DFT results

| Formula | Space group | System | Functional | Remark | CBM depth below vacuum [eV] |
|---|---|---|---|---|---|
| Hg₂NaRbBr₆(112̄0) slab | R3̄ | film thickness 7.1 Å | r2SCAN meta-GGA | doubtful: the cells may differ in a second way, such as a distortion that only some of them made, so their differences needn't come from the stated change | 3.92 |
| Bi₂UO₆(112̄0) slab | P3̄m1 | film thickness 3.9 Å | HSEsol | - | 3.15 |
| AcFI2 | - | sheet | DFT (PBEsol) | - | 3.31 |
| In₄Se₃S | - | antimony substituting for selenium (site 3 of 3) in a sheet, 1 out of 12 | DFT-LDA | doubtful | 5.70 |
| SnHf₂Se₆ | - | isolated sheet | r2SCAN meta-GGA | - | 5.65 |
| AlVO4 | C2/m | (001) surface, 12.1 Å film | BEEF-vdW | - | 5.22 |
| AgKSe(1 0 0) slab | P4/nmm | film thickness 13.3 Å | HSE06 hybrid DFT | - | 2.68 |
| Bi₃AsS₃(0 1 0) slab | P2₁/m | film thickness 8.2 Å | r²SCAN+D3(BJ) | - | 4.23 |